Simulation summary

Crystal & Space group & System & Theory & Remark & Result \\
\hline
solid Ir(cod)(C5H5) & - & molecular crystal, space group P21/c, 4 formula units per primitive cell, hypothetical packing copied from the Co analogue & rev-vdW-DF2 & - & mean Ir-C bond length 2.200 Å; shortest intermolecular C-H contact 2.58 Å; shortest intermolecular H-H contact 2.15 Å; shortest intermolecular C-C contact 3.53 Å; shortest intermolecular Ir-C contact 4.12 Å \\
rock-salt-structured MgO with Mg-site Be substitution (8 in 16 f.u.) & - & lowest arrangement found, stress-free, space group P1, pseudocubic axes a ≤ b ≤ c, single domain at 0 K and fixed strain & LDA & the same calculation in r2SCAN+rVV10 missed its lab check; the rock-salt cell is probably only metastable; the rock-salt cell is far from its ideal form; r2SCAN+rVV10 misses the rise in permittivity seen in real (Be,Mg)O films & mean static permittivity 9.23; static permittivity along a 9.57; static permittivity along b 9.38; static permittivity along c 8.74 \\
gas-phase silylation Ir(MeCp)(cod) + SiH4 → Ir(SiH3)(cod) + MeCpH & - & MeCpH: 1-methylcyclopentadiene, cod: 1,5-cyclooctadiene & ωB97X-D3(BJ) & - & Ir-Si distance (new bond in the first product) 2.38 Å; Ir-Si Mayer bond order (new bond in the first product) 0.93; Hirshfeld charge on the Ir in the first product 0.15 e; H-C distance (new bond in the second product) 1.11 Å; H-C Mayer bond order (new bond in the second product) 0.92 \\
rutile TiO2 & - & (101) film strained 50% of the way to the lattice of MoO2, space group P1, the ideal rutile cell's axes, single domain at 0 K and fixed strain & r²SCAN+rVV10 with PBEsol's Born charges and ε∞ & this method missed its lab check; its symmetry isn't settled; r2SCAN+rVV10 missed a lab check of how strain shifts anatase's soft mode; undoped rutile TiO2 comes out much too soft & polarization induced by 1 MV/cm (normal to the film, in the softer sense) 30.90 μC/cm²; energy density stored at 1 MV/cm (normal to the film, in the softer sense) 17.38 J/cm³ \\
Al(CH$_3$) on Ru(0001) & - & - & rev-vdW-DF2 & this method missed its lab check & formation energy (against Al(s), CH4(g) and H2(g)) -1.04 eV \\
RP-phase Sr$_3$Zr$_2$O$_7$ & - & stress-free, space group Cmc21, the ideal Ruddlesden-Popper cell's axes a ≤ b & LDA & the same calculation in PBEsol on the r2SCAN+rVV10 structure missed its lab check & optical permittivity along a 4.39; optical permittivity along b 4.39; optical permittivity along c 4.33 \\
gaseous RuOF3 & - & - & ωB97M-V//PBE0-D3(BJ) & - & ground-state spin multiplicity 2 \\
Y on Hf's site near the interface of monoclinic HfO2(001) on amorphous SiO2 & - & 0.9 Å into the monoclinic HfO2 from interface 2, at a site bonded to 7 O & HSE06 & one site in one model & net spin moment (charge state -1) 0.00 μB; length of the Y atom's shortest bond, to O (charge state -1) 2.057 Å; intrinsic atomic orbital (IAO) charge of the Y atom (charge state -1) 1.32 e \\
non-crystalline SiO$_2$ with 4.1 surface OH groups per square nanometer & - & reaction O-H* + SiH3Cl → O-SiH3* + HCl, 1.45 nm² cell & ωB97M-V//r²SCAN+rVV10 with a CCSD(T) cluster correction & r2SCAN+rVV10 missed its lab check on barriers; one patch of a glass that a learned potential made; the reference surface relaxed to a lower form; the slab has a lower form & transition-state energy (relative to the separated reactants) 0.53 eV \\
ZB indium monophosphide & - & Sb dopant on an In site, charge +2, no free-carrier scattering, 1e20 defects/cm³ & PBEsol (partly with r²SCAN force constants) + T-matrix and Boltzmann transport & the same calculation in r2SCAN missed its lab check on dopants that give free carriers; the defect's scattering is probably a little low & mean phonon-defect scattering rate (0.5 THz) 0.0075 ns⁻¹; mean phonon-defect scattering rate (1 THz) 0.16 ns⁻¹; mean phonon-defect scattering rate (1.5 THz) 8.2 ns⁻¹; mean phonon-defect scattering rate (2 THz) 47 ns⁻¹; mean phonon-defect scattering rate (3 THz) 15 ns⁻¹ \\
H-terminated GaN(0001) & - & reaction Al(CH3)3(g) + H* → Al(CH3)2* + CH4(g) (exchange with a surface group; the molecule's C atom bonds to the surface group's H atom, and the rest of the molecule stays on the surface) at a surface Ga atom, H on three top atoms in four, 1.05 nm² cell & transition-state theory on RPBE//r²SCAN+rVV10 & not checked against measurements; other bonds change too & log10 of the rate of crossing the barrier in s⁻¹ (from the gas at 1 Torr, per free site, 700 °C) -8.7; log10 of the rate of crossing the barrier in s⁻¹ (from the gas at 1 Torr, per free site, 900 °C) -7.2; log10 of the rate of crossing the barrier in s⁻¹ (from the gas at 1 Torr, per free site, 1100 °C) -6.2 \\
α-gallium sesquioxide & - & Ni at an interstitial site & HSE06 & this charge state isn't settled & distance from the Ni atom to its nearest neighbour, O (charge +4) 1.85 Å; distance from the Ni atom to its nearest neighbour, O (charge +3) 1.86 Å; distance from the Ni atom to its nearest neighbour, O (charge +2) 2.01 Å; distance from the Ni atom to its nearest neighbour, O (charge +1) 2.03 Å \\
MgSiO$_3$ in the amorphous state & - & reaction Mg-O + HF → Mg-F + H-O of one molecule with one Mg-O bond, at one 3.05 Å bond picked as typical, with the attacked Mg bonded to 5 O, and the leaving O to 2 Si at angles of 77° and 149° to the bond, in the product & r²SCAN+rVV10 & a learned potential made the glass; other bonds change too; the attacked bond doesn't fully break & distance from the attacked Mg to the leaving O 2.88 Å; distance from the attacked Mg to the molecule's F 1.96 Å; distance from the molecule's F to the transferred H 3.17 Å; distance from the leaving O to the transferred H 1.00 Å \\
P63mc phase of GaN incorporating 2.7×10²¹ Si atoms per cm³ in place of 6.25% of its N atoms & - & periodic array of neutral dopants, at the undoped r2SCAN lattice, no spin-orbit coupling & LAK on r²SCAN geometries & not checked against measurements; the valence band edge is ill-defined & calculated mean energy of the second-lowest minority-spin impurity band in the gap (above the valence band edge) 0.94 eV; calculated bottom of the second-lowest minority-spin impurity band in the gap (above the valence band edge) 0.68 eV; calculated top of the second-lowest minority-spin impurity band in the gap (above the valence band edge) 2.11 eV; filling of the second-lowest minority-spin impurity band in the gap 83 %; share on Si of the second-lowest minority-spin impurity band in the gap 24 %; share on Si's neighbors of the second-lowest minority-spin impurity band in the gap 30 % \\
pristine Si(001)(2×1) & - & band of the Si-H stretch of SiH bonded to Ge and two Si (one mode per cell) at the reacting site after the step Si2H6(g) → Si2H5* + H* (at the two atoms of one dimer (bare Si and bare Ge)), 2.4 nm² cell & PBEsol & the product may have lower forms & harmonic wavenumber 2089 cm-1 \\
solid Ga2(C6H14NO)2(Me)4 (C6H14NO has SMILES CNCC(C)(C)C[O-]) & - & molecular crystal, space group P21/c, 2 formula units per primitive cell, hypothetical packing copied from the Al analogue & rev-vdW-DF2 & - & mean Ga-O bond length 2.066 Å; mean Ga-C bond length 1.989 Å; mean Ga-N bond length 2.331 Å; shortest intermolecular C-H contact 2.50 Å; shortest intermolecular H-H contact 2.21 Å; shortest intermolecular N-C contact 3.41 Å \\
free pair of neutral tellurium and xenon atoms & - & lowest electronic state found & scalar-relativistic r²SCAN & - & highest occupied orbital energy (2.4 Å apart) -5.02 eV; highest occupied orbital energy (2.6 Å apart) -5.09 eV; highest occupied orbital energy (2.8 Å apart) -5.17 eV; highest occupied orbital energy (3 Å apart) -5.20 eV; highest occupied orbital energy (3.25 Å apart) -5.28 eV; highest occupied orbital energy (3.5 Å apart) -5.35 eV \\
gas-phase reaction Ge2H6 + NH3 → GeH2(GeH3)(NH2) + H2 & - & - & r²SCAN-D4//PBE0-D3(BJ) & not checked against measurements & reaction enthalpy at 298 K 17.9 kJ/mol \\
Co2 cluster on Rh(111) & - & lowest flat-lying form & PBEsol & - & shortest Co-Co distance within the cluster 2.25 Å; shortest distance to a surface Rh atom 2.32 Å; net Bader charge on the cluster 0.48 e; net Hirshfeld spin moment on the cluster 4.0 μB; adhesion energy against the free cluster frozen in this shape (positive if bound) 6.56 eV \\
moly disilicide & I4/mmm, no. 139 & Pt diffusing by the vacancy mechanism, on Si's site, paired with a vacancy of Si & optB86b-vdW on r²SCAN geometries & not checked against measurements; an upper bound; activation energies built on it missed their lab check & migration barrier (within the (001) plane) 0.84 eV; upper bound on the migration barrier (in all three dimensions) 2.63 eV; top of the highest hop in which the guest moves (above the lowest guest-vacancy pair) 0.30 eV \\
free pair of neutral chromium and barium atoms & - & lowest electronic state found, spin-unrestricted & scalar-relativistic r²SCAN & - & expectation value of S² (2.2 Å apart) 6.54; expectation value of S² (2.4 Å apart) 6.79; expectation value of S² (2.6 Å apart) 6.98; expectation value of S² (2.8 Å apart) 12.04 \\
the gas-phase dissociative ionization e⁻ + AsH(CF3) → As(CF3)⁺ (rearranged) + H + 2 e⁻ & - & - & CCSD(T)//ωB97X-D3(BJ) & not checked against measurements & thermochemical threshold energy at 0 K 11.63 eV \\
an adatom of F on free-standing monolayer phosphorene & - & - & rev-vdW-DF2 & such values missed their lab check & transition level above valence band (+1/0) 0.02 eV; transition level below conduction band (+1/0) 0.76 eV; transition level relative to the vacuum level (+1/0) -5.13 eV; transition level above valence band (0/-1) 0.76 eV; transition level below conduction band (0/-1) 0.02 eV; transition level relative to the vacuum level (0/-1) -4.39 eV \\
bare tetragonal SrTiO3(001), SrO-ended & - & etch step *OH + *OH → *O + H2O(g) (H2O forming from OH and a neighbouring OH; once the site has reacted with 2 HCl), 1.21 nm² cell & RPBE//r²SCAN+rVV10 & not checked against measurements; the initial surface may have a lower form; the product is barely a minimum & reaction energy (to the adsorbed products, before desorption) 0.29 eV \\
wurtzite GaN alloyed with Li and Ti at 4.17% and 8.33% of the cation sites, respectively & - & stress-free, one quasi-random Ga42Ti4Li2N48 cell & HSE06 & not checked against measurements & longitudinal sound speed along c at open circuit 7.91 km/s \\
excess Au atom in non-crystalline Ti$_{37}$Al$_{27}$C$_{36}$ & - & relaxed from the largest voids, mean over sites & PBEsol on r²SCAN geometries & not checked against measurements; a learned potential made the glass & solution energy (against bulk Au) -0.58 eV \\
removal of NCO from gaseous Te(NCO)$_2$ to leave Te(NCO) & - & - & PBE0-D3(BJ)//ωB97X-D3(BJ) & not checked against measurements & bond dissociation energy at 0 K 2.49 eV \\
InGaZnO$_4$ in the amorphous state & - & In atom (bonded to 5 O; 3.78 Å from the defect) at interstitial H (charge -1; as H on metal; nearest metals In at 1.9 Å, In at 2.0 Å, Zn at 3.3 Å, Zn at 3.3 Å and Ga at 3.3 Å) & HSE06 on r²SCAN geometries & such values missed their lab check, which had only other elements; a learned potential made the glass; usually not the lowest form at this charge & quadrupole coupling C_Q of ¹¹⁵In -319 MHz \\
amorphous ternary oxide containing indium and gallium in a mole ratio of 2 to 1 & - & In atom (neighbours O at 2.06, 2.08, 2.14, 2.25 and 2.38 Å; nearest metal In at 3.19 Å; 2.09 Å from the defect) at an O vacancy (charge +1; the missing O was bonded to 4 In; nearest metals In at 2.1 Å, In at 2.1 Å, In at 2.4 Å, In at 2.4 Å and Ga at 3.8 Å) & LAK on r²SCAN geometries & not checked against measurements; a learned potential made the glass; it may ionize in a larger cell; the isotropic part lacks core polarization & isotropic ¹¹⁵In hyperfine coupling 963 MHz; principal ¹¹⁵In hyperfine value (smallest in size) 912 MHz; principal ¹¹⁵In hyperfine value (middle in size) 916 MHz; principal ¹¹⁵In hyperfine value (largest in size) 1059 MHz \\
rock salt zirconium(III) nitride & - & C dopant on a N site & RPBE & not checked against measurements & isotropic principal value of the elastic dipole (positive if it expands the crystal) 2.9 eV \\
Hf$_{0.5}$Zr$_{0.5}$O$_2$ in the tetragonal P42/nmc structure with Sc replacing 12.5% of the cations, charge-balanced by vacancies on 3.12% of the O sites & - & clamped to the polar phase's (001) plane at 0% biaxial strain, in its own lowest orientation, one quasi-random Hf14Zr14Sc4O62 cell & LDA & not checked against measurements & shortest edge of the pseudocubic cell 5.000 Å; middle edge of the pseudocubic cell 5.006 Å; longest edge of the pseudocubic cell 5.142 Å \\
aluminium nitride & P6$_3$mc, no. 186 & ordered alloy with B substituting for 1 of 8 Al atoms, wurtzite structure, neutral Al7BN8 cell of symmetry P3m1, in tension along [0001], other stresses relaxed & r2SCAN & past the peak, where the crystal may have given way & transverse strain (along [2-1-10], at 9.1% tensile strain) -1.4 % \\